MoMnN in Fdd2 by GGA-PBE → volume 11.1 Å³ per atom
AlGaAs$_2$ in F$\bar{4}$3m by GGA-PBE → formation energy -0.42 eV per atom